DFT results

hexagonal Ti [P63/mmc, No. 194], cleavage along the (0001) plane, split where the atomic layer spacing is 2.32 Å; r²SCAN (remark: in r2SCAN the structure is unstable, or nearly so, even before it's strained; r2SCAN probably overstates the clean faces' magnetism); cleavage stress σ at an opening of 0.15 Å (unrelaxed) 8.00 GPa; cleavage stress σ at an opening of 0.3 Å (unrelaxed) 14.2 GPa; cleavage stress σ at an opening of 0.45 Å (unrelaxed) 18.5 GPa; cleavage stress σ at an opening of 0.6 Å (unrelaxed) 21.4 GPa; cleavage stress σ at an opening of 0.8 Å (unrelaxed) 23.3 GPa; cleavage stress σ at an opening of 0.95 Å (unrelaxed) 23.6 GPa
[Ta(H2NSO3)(OH)4(H2O)](aq), distorted octahedral, singlet, ligand bound by 1 sulfuryl O; ligand, in any protonation state: sulfamate; B3LYP-D4/C-PCM with no outer waters; O–H distance for the bond involving the most positive hydrogen atom 0.972 Å; zero-point energy 307.4 kJ mol⁻¹; number of atoms directly bonded to the tantalum atom 6
gaseous SiFCl3⁺, doublet, cation of: trichlorofluorosilane; ωB97X-D3(BJ); interatomic distance d(Si-F) 1.549 Å; shortest centre–ligand Si–Cl bond distance 1.950 Å; maximum centre-to-ligand Si–Cl distance 2.068 Å; smallest Cl–Si–Cl bond angle 80 degrees; max. bond angle Cl-Si-Cl 116 degrees; min ∠Cl-Si-F 111 degrees
methylated amorphous SiO2 (a model of SiOCH), with 2.8 Si-CH3 and 1.4 OH per nm², reaction OH* + MeSH → SMe* + H2O (MeSH = methanethiol), 1.45 nm² cell, gas at 10 Pa; transition-state theory on rev-vdW-DF2//r2SCAN+rVV10 (remark: this method missed its lab check on sticking probabilities; one patch of a glass that a learned potential made; the slab may have a lower form; with estimated vibrations); log10 of the net rate per site in s⁻¹ at 150 °C, for this reaction in the absence of competing ones -12.6; log10 of the net rate per site in s⁻¹ at 250 °C, for this reaction in the absence of competing ones -10.2; log10 of the net rate per site in s⁻¹ at 350 °C, for this reaction in the absence of competing ones -8.6; log10 of the net rate per site in s⁻¹ at 450 °C, for this reaction in the absence of competing ones -7.4
gaseous AsHMe, name: hydrido(methyl)arsenic; ωB97M-V without VV10//ωB97X-D3(BJ) (remark: not checked against measurements); α_iso (static, electronic) 7.05 Å^3
cubic Mo [Im-3m, No. 229], decohesion at a (110) layer of sulfur atoms substituting for molybdenum, 3.56 S atoms/nm² (1 per 4 primitive surface cells), charge-neutral supercell, cleaved between atomic layers 2.23 Å apart; r2SCAN+rVV10 on r2SCAN geometries (remark: the same calculation in r2SCAN missed its lab check); segregation energy per S atom from the bulk to the relaxed fracture surface (negative for an embrittler) -2.91 eV; relative change in relaxed cleavage energy compared with the pristine crystal -24.7 %
amorphous In-Zn oxide (In:Zn = 1:2), O atom (bonded to 2 In and 2 Zn; 2.96 Å from the defect) at interstitial H (charge -1; as a hydroxyl; nearest metals Zn at 2.3 Å, Zn at 2.4 Å, Zn at 2.5 Å, In at 2.8 Å and Zn at 3.0 Å); LAK on r2SCAN geometries (remark: such values missed their lab check; a learned potential made the glass; metals trap two of the electrons, and in HSE06 such forms are almost never as stable as charge +1); ¹⁷O NMR quadrupolar coupling parameter C_Q 3.10 MHz
NH at the S site of a free-standing CdI2-type (1T) SnS2 monolayer; r2SCAN+rVV10 + spin-orbit coupling (remark: such values missed their lab check); (+2/0) charge transition level above the VBM -0.38 eV; (+2/0) charge transition level below the CBM 2.33 eV; CTL (+2/0) w.r.t. vacuum -7.49 eV
amorphous InGaZnO4 of low density (4.75 g/cm³), O atom (neighbours In at 2.09 Å (which has 5 O), In at 2.12 Å (5 O), In at 2.15 Å (4 O); 2.46 Å from the defect) at an O vacancy (charge 0; the missing O was bonded to 3 In; nearest metals In at 1.7 Å, In at 1.9 Å, In at 2.0 Å, Zn at 3.1 Å and Zn at 3.4 Å); r²SCAN (remark: not checked against measurements; a learned potential made the glass; with the core hole its sign may differ); initial-state O 1s binding energy relative to the average for oxygen in the defect-free film -0.17 eV; initial-state O 1s core-level shift (CLS) from the same atom's binding energy in the pristine structure 0.42 eV
gas-phase dissociative electron attachment e⁻ + Zr(CH2SiMe3)Cl3 → Zr(CH2SiMe3)Cl2⁻ + Cl; r2SCAN-D4//ωB97X-D3(BJ) (remark: not checked against measurements; a ground state's spin is unsure); thermodynamic threshold (T = 0 K) 4.05 eV
EtOH adsorbed on Si0.5Ge0.5(100)-(2×1), with one Cl on each dimer atom, molecular adsorbate, areal density 0.82 nm⁻²; ωB97M-V//r2SCAN+rVV10 (remark: not checked against measurements; one random arrangement of the alloy); adsorbate binding energy E_b (more negative = stronger binding) -0.44 eV
the gas-phase dissociative ionization e⁻ + LaCl2(SH) → LaCl(SH)⁺ + Cl + 2 e⁻; PBE0-D3(BJ)//ωB97X-D3(BJ) (remark: not checked against measurements); thermodynamic threshold (T = 0 K) 11.01 eV
m-HfO2, hydrogen–hydrogen defect pair (H_i–H_i), charge +1, spin 1/2, about C1 symmetry, nucleus: Hf with 7 O at 2.05 to 2.26 Å, 5.64 Å from the atom with the most spin; r2SCAN on HSE06 geometries (remark: hardly checked against measurements for such a metal; this charge is never the stable one; the orbital term is left out, and may be large; the isotropic part lacks core polarization); Hf-177 isotropic HFCC 13.9 MHz; axial hyperfine constant b of hafnium-177 with A∥ = a + 2b -0.38 MHz
one Cr atom on defect-free freestanding single-layer 1T-ZrS2; RPBE on r2SCAN+rVV10 geometries (remark: the same calculation in r2SCAN+rVV10 missed its lab check; may not be converged); transition-state energy for penetration relative to the free atom 0.07 eV
uncovered (0001) face of ruthenium, surface Ru atom (bonded to 9 Ru, and to 2 C of the adsorbate; 0.1 Å above the adsorbate-free surface's top heavy atom; one of 2 alike) beside intact adsorbed HfCp2Me2, surface coverage 0.99 nm⁻²; r2SCAN on r2SCAN+rVV10 geometries (remark: at best metastable, as a reacted form is lower); Bader effective charge of ruthenium in the ground state 0.06 e; Bader charge on Ru in the core-hole state, including the charge of the hole -0.23 e; initial-state ΔBE(Ru 3d5/2) range across like atoms (max − min) 0.07 eV
periclase (MgO), phosphorus-for-oxygen substitution (PO), ground-state configuration in each charge state; r²SCAN (remark: not checked against measurements); (+1/0) charge transition level above the VBM 1.50 eV; ∂(ε(+1/0) − E_VBM)/∂P 10 meV/GPa; pressure coefficient of the (+1/0) transition level relative to the conduction band, as depth below the CBM 51 meV/GPa
β-Nb2N [P-31m]; optB88-vdW//rev-vdW-DF2 (remark: not checked against measurements); Gibbs energy of formation, harmonic approximation, 200 °C, N2 pressure 1 bar, from solid Nb -0.852 eV/atom; Gibbs energy of formation, harmonic approximation, 300 °C, N2 pressure 1 bar, from solid Nb -0.816 eV/atom; Gibbs energy of formation, harmonic approximation, 400 °C, N2 pressure 1 bar, from solid Nb -0.781 eV/atom
β-Si3N4(0001) (6.0 NH2/nm², 6.0 NH/nm²), B atom (bonded to 3 Cl, and to N of the surface) of intact adsorbed BCl3, surface coverage 0.67 nm⁻²; r2SCAN+rVV10; smallest bonded B–Cl distance 1.85 Å; longest B–Cl bond length 1.86 Å; B–N bond length to the surface 1.57 Å; height z (z = 0 at the top heavy atom of the adsorbate-free surface) 1.5 Å
the gas-phase reaction Sc(Me-amd)3 → Sc(CH3NC(CH3)NCH2)(Me-amd) + HMe-amd, HMe-amd: N,N'-dimethylacetamidine, Me-amd: N,N'-dimethylacetamidinate; ωB97M-V//PBE0-D3(BJ) (remark: not checked against measurements); reaction enthalpy at 298 K 298.7 kJ mol⁻¹
diffusion of the Ti self-interstitial along the (131) twin boundary in C54 TiSi2, taking a as the shortest and c as the longest cell axis; RPBE (remark: not checked against measurements; a path might leave an antisite behind; may depend on the cell's width); migration activation energy in-plane, at right angles to [10-1] 1.87 eV; lowest-direction migration energy relative to bulk 0.60 eV; migration barrier in the easiest direction minus the bulk's, plus the segregation energy -0.50 eV
silicon (100)-(2×1) with a single hydrogen on each dimer atom, etch step H2O2(g) → H2O (near the surface, with no covalent bond to it) + O (on the site's own Si and its neighbour Si), with the surface's Si-Si (the named bond) parted (the first reaction of H2O2 near the Si-Si dimer bond of (*Ge)(*Si)(*SiH)SiH; Ge in place of one of the site's Si neighbours), 1.18 nm² supercell; RPBE//r2SCAN+rVV10 (remark: not checked against measurements); adsorption energy before reaction (negative if bound) 0.09 eV; ΔE_rxn (separated reactants → product) -4.53 eV
gas-phase reaction SiF3N(CH3)2 → SiF3N(CH2)(CH3) + H; ωB97M-V//PBE0-D3(BJ) (remark: not checked against measurements); reaction enthalpy at 298 K 391.0 kJ mol⁻¹
3C-SiC [F-43m, No. 216], chlorine-for-carbon substitution (ClC), +3 charge state, excluding phonon scattering by free carriers; r2SCAN + T-matrix and Boltzmann transport (remark: this method missed its lab check on dopants that give free carriers; the defect's scattering is probably a little low; may not be converged in the phonon mesh); defect concentration n_d that lowers κ_L by 10% at 300 K 5.2e+18 cm⁻³; defect concentration n_d that lowers κ_L by 50% at 300 K 1.1e+20 cm⁻³
C2H4* → CH2CH* + H* step on the Ni-terminated δ-Ni2Si(100) slab (axes b < a < c); r2SCAN+rVV10//rev-vdW-DF2 (remark: not checked against measurements); reaction energy for separately adsorbed reactants and products 0.44 eV
hydroxyl-covered (0001) face of alpha-Al2O3 with 15.3 bridged OH groups/nm², band of the bend of OH bonded to two Al (the highest in wavenumber of 3 such; one mode per cell) at the reacting site before the step O-H* + SiMe2(NMe2)2 → O-SiMe2(NMe2)* + HNMe2, 1.4 nm² surface cell; r2SCAN+rVV10 (remark: such values missed their lab check in r2SCAN+rVV10); wave number (harmonic) 931 cm-1; harmonic frequency with H replaced by D 706 cm-1
gas-phase Mo(CO)3(PH3)⁺ production via e⁻ + Mo(CO)4(PH3) → Mo(CO)3(PH3)⁺ + CO + 2e⁻; r2SCAN-D4//ωB97X-D3(BJ) (remark: not checked against measurements); thermodynamic threshold (T = 0 K) 9.45 eV
polar dissociation of an isolated AsOF2 molecule to AsF2⁺ and O⁻ by electron impact; ωB97M-V//ωB97X-D3(BJ) (remark: not checked against measurements); thermodynamic threshold (T = 0 K) 10.87 eV
gas-phase reaction TeMe2 + H2O → TeMe(OH) + CH4; PBE0-D3(BJ); transition-state imaginary wavenumber (magnitude) 1549 cm-1; internuclear distance of the partially broken O-H bond in the activated complex 1.310 Å; internuclear distance of the partially broken Te-C bond in the activated complex 2.616 Å; TS C-H bond distance (bond being made) 1.311 Å; TS Te-O bond distance (bond being made) 2.246 Å
reaction MoCp2* → Mo(cyclo[CCHCHCHCH])(Cp)* + H* on Si-terminated tetragonal MoSi2(112); harmonic transition-state theory on r2SCAN+rVV10//rev-vdW-DF2 (remark: the same calculation in rev-vdW-DF2 missed its lab check on barriers; the barrier may be too low, as DFT didn't follow the whole path); log10 of the rate constant of the forward reaction in s⁻¹ at 200 °C -0.9; log10 of the rate constant of the forward reaction in s⁻¹ at 300 °C 1.4; log10 of the rate constant of the forward reaction in s⁻¹ at 400 °C 3.1; log10 k_b (s⁻¹ per site, unit coverages) at 300 °C -7.3
(100) facet of δ-ZnCl2, top Zn atom (originally bonded to 4 Cl) carrying 2 NMe3, 1.82 nm² supercell; r2SCAN+rVV10 (remark: a state may be metastable; includes a rearrangement of the surface); Bader partial charge on the zinc atom 1.18 e; net Bader charge of all ligands 0.30 e; Zn atom outward displacement 1.96 Å; smallest bond length linking the zinc atom to the surface 2.26 Å; number of remaining Zn–surface bonds 2
amorphous MoO3 with 4.1 OH per nm² (a model of molybdenum's native oxide), reaction O-H* + Hf(MeCp)2Me(OMe) → O-Hf(MeCp)2(OMe)* + CH4 (Hf(MeCp)2Me(OMe) = methoxo(methyl)bis(methylcyclopentadienyl)hafnium), 1.46 nm² cell, gas at 10 Pa; transition-state theory on optB88-vdW//r2SCAN+rVV10 (remark: r2SCAN+rVV10 missed its lab check on sticking probabilities; a lower, reacted state exists; an electron probably moves on adsorption; an upper limit; from a constrained structure, not a true saddle; one patch of a glass that a learned potential made; with estimated vibrations); log10 of the net rate per site in s⁻¹ at 150 °C, for this reaction in the absence of competing ones 1.5; log10 of the net rate per site in s⁻¹ at 250 °C, for this reaction in the absence of competing ones 0.6; log10 of the net rate per site in s⁻¹ at 350 °C, for this reaction in the absence of competing ones -0.1; log10 of the net rate per site in s⁻¹ at 450 °C, for this reaction in the absence of competing ones -0.7
tetragonal PdO2 [P42/mnm, No. 136]; rev-vdW-DF2 (remark: has imaginary modes; open d shells are described poorly without a U); nearest-neighbour O-O distance 2.462 Å; minimum O-Pd distance 1.979 Å; nearest-neighbour Pd-Pd distance 3.176 Å